Simulation summary

rhombohedral Bi2NaO6Ta [R3]; r2SCAN+D3(BJ); calculated widest gap near the Fermi level: 3.594 eV; calculated gap between filled and empty levels: 3.594 eV
InGa5P4As2 [C222], Zn substituting for Ga (site 1 of 3), 1 in 10; r²SCAN; calculated widest gap near the Fermi level: 1.297 eV; calculated gap between filled and empty levels: 0.000 eV
TiSi5C6 [R3], Nb substituting for Ti, 1 in 4; HSE; calculated widest gap near the Fermi level: 2.278 eV; calculated gap between filled and empty levels: 0.000 eV
monoclinic La2LuO6Y [P21/c], neutral yttrium vacancy (VY), supercell size: 40 atoms; DD-RSH-CAM; calculated widest gap near the Fermi level: 4.364 eV; calculated gap between filled and empty levels: 1.523 eV; net spin moment of the cell: 3 μB; largest spin moment on one atom: 0.512 μB